Computed values

- low-density amorphous InGaZnO4 (5.53 g/cm³), In atom (neighbours O at 2.04, 2.06, 2.18, 2.29 and 2.56 Å; nearest metal Zn at 3.03 Å; 2.84 Å from the defect) at an O vacancy holding one H (charge 0; as H on metal; the missing O was bonded to 3 In and 1 Ga; nearest metals Ga at 1.9 Å, In at 2.3 Å, In at 2.5 Å, In at 2.8 Å and In at 2.9 Å): HSE06 on r2SCAN geometries (remark: a learned potential made the glass; this form is never the stable one in HSE06) s contribution to the local spin moment in the PAW sphere 0.003 electrons, p-orbital spin population in the atom's PAW sphere 0.005 electrons, d spin density integrated over the atom's PAW sphere 0.005 electrons